When an O atom (bonded to 3 Ga; 2.78 Å from the defect) at an O vacancy holding one H (charge -1; as H on metal; the missing O was bonded to 3 Ga; nearest metals Ga at 1.9 Å, Ga at 2.4 Å, Ga at 2.5 Å, Ga at 2.7 Å and Zn at 3.4 Å) in amorphous InGaZnO4 (cooled at 3 K/ps) is calculated with r²SCAN (remark: not checked against measurements; a learned potential made the glass; it may ionize in a larger cell; metals trap two of the electrons, and in HSE06 such forms are almost never as stable as charge +1; without the cell's charged background, about 0.2 eV higher per unit of positive charge; with the core hole its sign may differ), the initial-state O 1s binding energy relative to the average for oxygen in the defect-free film is 0.22 eV and the O 1s binding energy shift without final-state effects, relative to the same atom in the absence of the defect is 0.01 eV.